Calculated properties

HSE06 hybrid DFT gives InAlSc₂YN₅ (Cm, no. 8) (remark: doubtful: it includes the strain energy of another functional's geometry) a formation energy referenced to the Cm phases of YSc₂In₂N₅ and YSc₂Al₂N₅ of 19.02 meV/atom.